At the r2SCAN + spin-orbit coupling level, electrons as charge carriers in Ca2PtO4 (calcium platinum oxide) (space group Pbam, orthorhombic) shows a Seebeck coefficient at 300 K (doping 1e+18 per cm³) of -653 μV/K, a Seebeck coefficient at 300 K (doping 1e+19 per cm³) of -455 μV/K, a Seebeck coefficient at 300 K (doping 1e+20 per cm³) of -262 μV/K and a Seebeck coefficient at 300 K (doping 1e+21 per cm³) of -98 μV/K.